NaSi$_5$N$_7$ (P6$_3$mc)
functional: r²SCAN
volume: 9.7 Å³ per atom

F$\bar{4}$3m GaSb (110) with a P3$_2$21 SiO$_2$ (01$\bar{1}$1) overlayer
functional: r2SCAN+rVV10 with HSE06 band edges
valence offset (film less substrate): -4.31 eV
conduction offset (film less substrate): 2.94 eV

P$\bar{3}$m1 MgI$_2$ (0001) on P2$_1$/m V$_2$O$_5$ (001)
functional: r2SCAN+rVV10
work of separation: 0.165 J/m²
shortest distance across: 3.22 Å
interface dipole: -0.763 eV

P4/mmm TaRu (101) on Fm$\bar{3}$m NdSb (100)
functional: r2SCAN+rVV10
work of separation: 2.44 J/m²
shortest distance across: 2.77 Å
contact potential: 0.753 eV